| formula | space group | case | theory | remark | result |
|---|---|---|---|---|---|
| bare TiN(100) | - | tricarbonyl(trimethylenemethane)ruthenium adsorbed on a full inhibitor layer of ethanol (bound by EtOH → C2H5O* + ½ H2; 6.7 per nm²), 1.78 nm² cell, gas at 10 Pa | transition-state theory on optB88-vdW//r²SCAN+rVV10 | not checked against measurements; its electronic state is in doubt; with estimated vibrations | lg θ_eq for molecular adsorption at 250 °C, with no reactions considered -9.4 |
| SiH2(NHtBu)2 adsorbed on hydroxylated monoclinic HfO2(-111), with 2.3 terminal OH, 2.3 bridging OH and 2.3 H2O per nm² | - | coverage 0.76 × 10¹⁴ cm⁻², molecular state | r²SCAN+rVV10 | - | min. d(H–Hf), adsorbate H to surface Hf 2.37 Å; N-H(ads)···O hydrogen bond length (shortest, H···O) 1.78 Å; largest change in Si–H bond distance upon adsorption 0.021 Å; largest change in C–N bond distance upon adsorption 0.020 Å; largest change in N–H bond distance upon adsorption 0.018 Å |
| gallium phosphide (GaP) | - | N in an interstitial position, at the global minimum of its migration energy profile | r2SCAN | not checked against measurements | minimum principal component of the elastic dipole tensor for q = 0 (positive = expansive) -1.8 eV; intermediate eigenvalue of the elastic dipole tensor in charge state 0 (positive for lattice expansion) 6.6 eV; elastic dipole tensor, max. principal value (q = 0, > 0 for expansion) 13.2 eV |
| Si | - | vacancy-Se pair (v_Si–Se_Si), charge 0, spin 1, about C3v symmetry, nucleus: Si with 4 Si at 2.36 to 2.37 Å, 3.99 Å from the atom with the most spin, mean of 6 alike | PBEsol on HSE06 geometries | the ground state is unsure | spin density integrated over the atom's Voronoi cell 0.030 electrons |
| first transition state in the aqueous cleavage of the Si-N bond of SiF2-NH in the ring SiF2NH(SiH2NH)2 (a cluster model of silicon nitride) by HF | - | 3 further explicit waters, etchant at 1 mol/L, associative path; at this point: Si-F forms and H transfer | B3LYP-D4/C-PCM | - | Si–N(leaving group) distance 1.717 Å; abs(ν_imag) 147 cm⁻¹; silicon–fluorine separation along the forming bond 2.512 Å; angle between the incoming and leaving groups at the reaction center 75 ° |
| Hf0.5Zr0.5O2 + 6.25 at.% La (cation basis), orthorhombic Pbca, antipolar, with 1.56% of O sites empty to balance the dopant charge | - | epitaxially strained to the (111) plane of the polar phase at -1% biaxial strain, in its own lowest-energy orientation, single Hf15Zr15La2O63 SQS | r²SCAN+rVV10 | - | average volume per cation 33.54 Å^3; average in-plane normal stress, (σ_1 + σ_2)/2, tension positive -3.9 GPa |
| amorphous In-Ga-Zn oxide (In:Ga:Zn = 2:1:3) | - | O atom (bonded to 2 In, 1 Ga and 1 Zn at 1.96 to 2.41 Å), defect-free, quenched sample 1 | r2SCAN | such values missed their lab check; a learned potential made the glass; the sign means little, as η is near 1 | ¹⁷O quadrupole coupling C_Q (eQV_zz/h) 1.64 MHz; η_Q 0.94 |
| strontium titanium oxide (SrTiO3) | Pm-3m | cubic perovskite, (001)[110] shear, remaining stress components relaxed | r2SCAN | in r2SCAN the structure is unstable, or nearly so, even before it's strained; on a k-mesh that may miss the band edges | computed E_g at 38.5% strain in shear 0.46 eV |